Calculated properties

Q: What does SevenNet-0 (machine-learned potential) give for ZrTi₂Co₆P₆ (space group Fmmm)?
A: The frequency of the highest optical mode at Γ in the computed cell is 508.5 cm^-1 and the mixing energy relative to ZrCo₂P₂ and TiCo₂P₂ in the I4/mmm structure is 3.588 meV/atom.

Q: What does SevenNet-l3i5 (machine-learned potential) give for Ca₂Ag₂BiSb (space group Pmc2₁)?
A: The frequency of the highest optical mode at Γ in the computed cell is 156.4 cm^-1 and the mixing energy relative to CaAgSb and CaAgBi in the Pnma structure is 1.674 meV/atom.

Task: estimate the PET-MAD-S 1.6 (machine-learned potential) result for ordered CaAl₀.₅Ga₃.₅ (space group C222).
Answer: frequency of the highest optical mode at Γ in the computed cell 279.4 cm^-1 and mixing energy relative to CaAl₄ and CaGa₄ in the I4/mmm structure -17.25 meV/atom

Task: estimate the r2SCAN meta-GGA result for Hf₆VSb₂ (space group P-62m).
Answer: frequency of the highest optical mode at Γ in the computed cell 297.2 cm^-1

Q: What does DFT (PBEsol) give for Tl₂MnBr₄Cl₂ (space group I4/mmm)?
A: The frequency of the highest optical mode at Γ in the computed cell is 356.2 cm^-1, the largest local spin magnetic moment μ_spin is 2.857 μB, the magnetocrystalline anisotropy energy (positive for an easy axis) is 0.092 meV/atom, the uniaxial magnetocrystalline anisotropy constant K_u (positive for easy axis) is 0.552 MJ/m³ and the orbital contribution to the magnetic moment of the most magnetic element is 0.062 μB.

Q: What does MACE-MPA-0 (machine-learned potential) give for MnSn4Te2Se3 (space group Cm)?
A: The frequency of the highest optical mode at Γ in the computed cell is 161.9 cm^-1 and the mixing energy relative to MnSn₄Te₅ and MnSn₄Se₅ in the I4 structure is 11.05 meV/atom.

Task: estimate the r2SCAN+D4 result for Rb2CaZn2Se2S2 (space group Cm).
Answer: frequency of the highest optical mode at Γ in the computed cell 321.6 cm^-1 and mixing energy relative to Rb₂CaZn₂Se₄ and Rb₂CaZn₂S₄ in the C2/m structure 5.470 meV/atom

Q: What does MACE-MPA-0 (machine-learned potential) give for BaPb₂Nb₂O₈ (space group R3m)?
A: The frequency of the highest optical mode at Γ in the computed cell is 853.7 cm^-1.

Q: What does DFT (PBEsol) give for Li4SO (space group P4/mmm)?
A: The frequency of the highest optical mode at Γ in the computed cell is 651.0 cm^-1.

Q: What does SevenNet-0 (machine-learned potential) give for NbPtCuNi₃ (space group R3m)?
A: The frequency of the highest optical mode at Γ in the computed cell is 360.8 cm^-1 and the mixing energy relative to NbPtCu₄ and NbPtNi₄ in the F-43m structure is -24.32 meV/atom.

Task: estimate the MACE-MPA-0 (machine-learned potential) result for K2SrPbGe2O7 (space group P3).
Answer: frequency of the highest optical mode at Γ in the computed cell 769.6 cm^-1

Task: estimate the SevenNet-0 (machine-learned potential) result for CdSn8 (space group I4/mmm) (remark: doubtful: it relaxed to a cell whose proportions differ from the given one's by over 8%).
Answer: frequency of the highest optical mode at Γ in the computed cell 62.44 cm^-1

Q: What does PET-MAD-S 1.6+D3(BJ) (machine-learned potential) give for Sr₂Ag₄Te₃S (space group Amm2)?
A: The frequency of the highest optical mode at Γ in the computed cell is 187.6 cm^-1.

Task: estimate the PET-OMat-S (machine-learned potential) result for ordered Zr₁.₅Ti₁.₅Ir (space group R32).
Answer: frequency of the highest optical mode at Γ in the computed cell 300.2 cm^-1

Task: estimate the DFT (PBEsol) result for Hf2ZrPd4As4 (space group I-42m).
Answer: frequency of the highest optical mode at Γ in the computed cell 232.9 cm^-1

Q: What does rev-vdW-DF2 give for B₄P₃N (space group Imm2)?
A: The frequency of the highest optical mode at Γ in the computed cell is 1149 cm^-1.